Experiment gives Ga2O3 (C2/m) a refractive index of 1.92 (at 589 nm). Experiment gives Ga2O3 (β, C2/m) an electronic permittivity of 3.6. GGA-PBEsol gives Ga2O3 (space group Pbcn) an average electronic part of the relative permittivity of 4.689 and a static refractive index n(0) averaged over directions of 2.166.
GGA-PBEsol gives monoclinic Cs₃Rb₃H₃BrCl₂ (space group Cm) an average electronic part of the relative permittivity of 2.749 and a static refractive index n(0) averaged over directions of 1.658.
GGA-PBEsol predicts that Ca3MgPSbI2 (space group Pm) (remark: doubtful) has an average electronic part of the relative permittivity of 6.936 and a static refractive index n(0) averaged over directions of 2.634.
GGA-PBEsol gives monoclinic lanthanum ditelluride (space group C2/m) (uniaxial strain ∥ [100]: -0.75%) (remark: doubtful) an average electronic part of the relative permittivity of 14.75 and a static refractive index n(0) averaged over directions of 3.841.
GGA-PBEsol predicts that tetragonal Ti₂Pt₂InSb (space group I4̄2d) (remark: doubtful) has an average electronic part of the relative permittivity of 21.01 and a static refractive index n(0) averaged over directions of 4.584.
r2SCAN+D3(BJ)-ATM gives BaCaPt2O6 (space group Amm2) an average electronic part of the relative permittivity of 7.068 and a static refractive index n(0) averaged over directions of 2.659.
r2SCAN+D4 gives tetragonal K₂NaLiTe₂ (space group P4̄m2) an average electronic part of the relative permittivity of 3.968, a static refractive index n(0) averaged over directions of 1.992 and an optical birefringence (extraordinary minus ordinary) of -0.033.
GGA-PBEsol predicts that orthorhombic ZnCd₂S₃ (space group Cmc2₁) has an average electronic part of the relative permittivity of 6.197 and a static refractive index n(0) averaged over directions of 2.489.